{"compound": "Pt2CdSi2", "space_group": "C2/m, No. 12", "method": "r2SCAN-L", "average DOS within approximately ±0.2 eV of the Fermi level [states/eV per atom]": 0.328}
{"compound": "CoMo2Ti", "space_group": "Imm2, No. 44", "method": "HSE06", "average DOS within approximately ±0.2 eV of the Fermi level [states/eV per atom]": 0.463, "spin polarisation in the vicinity of the Fermi level [%]": 1.41, "maximum site-projected spin moment [μ_B]": 1.954}
{"compound": "YCo2BSi", "space_group": "I4mm", "method": "HSE06", "average DOS within approximately ±0.2 eV of the Fermi level [states/eV per atom]": 0.291, "Voigt–Reuss–Hill shear modulus [GPa]": 119.1, "isotropic Young's modulus in the Voigt–Reuss–Hill (VRH) scheme [GPa]": 280.5, "elastic stiffness constant C11 [GPa]": 357.6, "elastic stiffness constant C12 [GPa]": 90.23, "elastic stiffness constant C13 [GPa]": 89.35}
{"compound": "Pd4NbMo", "space_group": "Pmmm, No. 47", "method": "HSE06", "average DOS within approximately ±0.2 eV of the Fermi level [states/eV per atom]": 0.498}